Simulation summary

Formula	Symmetry	Case	Method	Remark	Result
t-HfO₂	-	point defect Bᵢ	r²SCAN	this charge state isn't settled	closest boron–oxygen distance, charge state +3 1.48 Å; closest boron–oxygen distance, charge state -3 1.46 Å
hafnon (HfSiO₄)	-	point defect Bᵢ	HSE06	-	closest boron–oxygen distance, charge state +3 1.47 Å; closest boron–oxygen distance, charge state +1 1.40 Å; closest boron–oxygen distance, charge state -1 1.34 Å; closest boron–oxygen distance, charge state -2 1.43 Å; closest boron–oxygen distance, charge state -3 1.46 Å
yttrium aluminum garnet (Y₃Al₅O₁₂)	-	point defect B_O	HSE06	this charge state isn't settled	closest boron–oxygen distance, charge state +1 1.56 Å; B displacement from the ideal lattice site, charge state +1 1.35 Å; closest boron–oxygen distance, charge state 0 1.66 Å; B displacement from the ideal lattice site, charge state 0 0.67 Å; closest boron–aluminum distance, charge state -1 1.96 Å; B displacement from the ideal lattice site, charge state -1 0.17 Å
α-quartz GeO₂	-	point defect Bᵢ	HSE06	-	closest boron–oxygen distance, charge state +3 1.34 Å; closest boron–oxygen distance, charge state +1 1.34 Å; closest boron–oxygen distance, charge state -1 1.32 Å
anatase TiO₂	I4₁/amd, #141	point defect B_Ti	HSE06	this charge state isn't settled	closest boron–oxygen distance, charge state +3 1.41 Å; B displacement from the ideal lattice site, charge state +3 0.97 Å; closest boron–oxygen distance, charge state +2 1.39 Å; B displacement from the ideal lattice site, charge state +2 1.05 Å; closest boron–oxygen distance, charge state -1 1.37 Å; B displacement from the ideal lattice site, charge state -1 1.13 Å
HfZrO4	P21	B on O's site, an ordered alloy, on the 2a site with 2 Zr + 1 Hf + 1 O neighbours at a mean 2.21 Å	r²SCAN	-	closest boron–oxygen distance, charge state -1 1.55 Å; B displacement from the ideal lattice site, charge state -1 1.02 Å; closest boron–zirconium distance, charge state -3 2.11 Å; B displacement from the ideal lattice site, charge state -3 0.42 Å
PbZrO3	Pbam	interstitial B	DD-RSH-CAM	this charge state isn't settled	closest boron–oxygen distance, charge state +3 1.36 Å; closest boron–oxygen distance, charge state +1 1.46 Å; closest boron–oxygen distance, charge state -1 1.44 Å
tetragonal BaTiO₃	-	point defect Bᵢ	r²SCAN	the perfect host is probably unstable at 0 K	closest boron–oxygen distance, charge state +3 1.37 Å
wurtzite ZnO	P63mc	B on O's site	r²SCAN	-	closest boron–oxygen distance, charge state +3 1.39 Å; B displacement from the ideal lattice site, charge state +3 2.60 Å
normal spinel MgAl₂O₄	-	point defect B_O	DD-RSH-CAM	this charge state isn't settled	closest boron–oxygen distance, charge state +5 1.36 Å; B displacement from the ideal lattice site, charge state +5 2.77 Å; closest boron–oxygen distance, charge state +3 1.39 Å; B displacement from the ideal lattice site, charge state +3 1.52 Å; closest boron–oxygen distance, charge state +2 1.52 Å; B displacement from the ideal lattice site, charge state +2 1.39 Å
rhombohedral YOF	R3̄m, #166	point defect B_Y	DD-RSH-CAM	this charge state isn't settled	closest boron–oxygen distance, charge state 0 1.50 Å; B displacement from the ideal lattice site, charge state 0 1.03 Å; closest boron–oxygen distance, charge state -1 1.36 Å; B displacement from the ideal lattice site, charge state -1 1.25 Å; closest boron–oxygen distance, charge state -2 1.31 Å; B displacement from the ideal lattice site, charge state -2 0.67 Å
α-SnO	P4/nmm	interstitial B	DD-RSH-CAM	-	closest boron–oxygen distance, charge state +1 1.35 Å
Si2ON2	Cmc21	B on N's site	r²SCAN	-	closest boron–oxygen distance, charge state +4 1.42 Å; B displacement from the ideal lattice site, charge state +4 1.73 Å; closest boron–nitrogen distance, charge state +3 1.39 Å; B displacement from the ideal lattice site, charge state +3 0.66 Å; closest boron–nitrogen distance, charge state +2 1.46 Å; B displacement from the ideal lattice site, charge state +2 0.53 Å
B-Nb₂O₅	C2/c, #15	point defect Bᵢ	DD-RSH-CAM	-	closest boron–oxygen distance, charge state +3 1.38 Å; closest boron–oxygen distance, charge state +2 1.37 Å; closest boron–oxygen distance, charge state +1 1.36 Å
ferroelectric LiTaO3	R3c	B on O's site	DD-RSH-CAM	-	closest boron–oxygen distance, charge state +5 1.35 Å; B displacement from the ideal lattice site, charge state +5 1.55 Å; closest boron–oxygen distance, charge state +3 1.35 Å; B displacement from the ideal lattice site, charge state +3 1.67 Å; closest boron–oxygen distance, charge state -1 1.41 Å; B displacement from the ideal lattice site, charge state -1 1.55 Å
rutile SnO2	P42/mnm	interstitial B	HSE06	-	closest boron–oxygen distance, charge state +3 1.50 Å
α-Al₂O₃	-	point defect Bᵢ	DD-RSH-CAM	this charge state isn't settled	closest boron–oxygen distance, charge state +3 1.37 Å; closest boron–oxygen distance, charge state +1 1.53 Å; closest boron–oxygen distance, charge state -3 1.49 Å
wurtzite BeO	-	point defect Bᵢ	HSE06	-	closest boron–oxygen distance, charge state +1 1.22 Å; closest boron–oxygen distance, charge state 0 1.28 Å; closest boron–oxygen distance, charge state -1 1.37 Å; closest boron–oxygen distance, charge state -3 1.48 Å
WO₃	P2₁/c, #14	point defect B_W	HSE06	this charge state isn't settled	closest boron–oxygen distance, charge state -3 1.37 Å; B displacement from the ideal lattice site, charge state -3 1.11 Å
monoclinic ZrO2	P21/c	B on O's site, on the 4e site with 3 Zr + 1 O neighbours at a mean 2.21 Å	DD-RSH-CAM	-	closest boron–oxygen distance, charge state -1 1.50 Å; B displacement from the ideal lattice site, charge state -1 1.26 Å; closest boron–zirconium distance, charge state -3 2.17 Å; B displacement from the ideal lattice site, charge state -3 1.01 Å
ferroelectric LiNbO3	R3c	B on O's site	r²SCAN	-	closest boron–oxygen distance, charge state +5 1.48 Å; B displacement from the ideal lattice site, charge state +5 2.23 Å; closest boron–oxygen distance, charge state +3 1.37 Å; B displacement from the ideal lattice site, charge state +3 1.76 Å; closest boron–oxygen distance, charge state +1 1.44 Å; B displacement from the ideal lattice site, charge state +1 1.55 Å
alpha-quartz SiO₂	-	point defect B_Si	r²SCAN	-	closest boron–oxygen distance, charge state 0 1.41 Å; B displacement from the ideal lattice site, charge state 0 0.16 Å
cuprite Cu₂O	-	point defect B_O	r²SCAN	-	closest boron–oxygen distance, charge state +1 1.31 Å; B displacement from the ideal lattice site, charge state +1 0.75 Å; closest boron–oxygen distance, charge state 0 1.31 Å; B displacement from the ideal lattice site, charge state 0 0.63 Å; closest boron–oxygen distance, charge state -1 1.32 Å; B displacement from the ideal lattice site, charge state -1 0.66 Å
C-type Dy2O3	-	B on Dy's site, on the 8a site with 6 O neighbours at a mean 2.28 Å	DD-RSH-CAM	this charge state isn't settled	closest boron–oxygen distance, charge state 0 1.37 Å; B displacement from the ideal lattice site, charge state 0 1.20 Å; closest boron–oxygen distance, charge state -1 1.36 Å; B displacement from the ideal lattice site, charge state -1 1.22 Å; closest boron–oxygen distance, charge state -2 1.36 Å; B displacement from the ideal lattice site, charge state -2 1.23 Å
B-Ta₂O₅	-	point defect Bᵢ	DD-RSH-CAM	this charge state isn't settled	closest boron–oxygen distance, charge state -1 1.40 Å
B1 MgO	-	point defect Bᵢ	HSE06	-	closest boron–oxygen distance, charge state +3 1.49 Å; closest boron–oxygen distance, charge state 0 1.28 Å; closest boron–oxygen distance, charge state -1 1.36 Å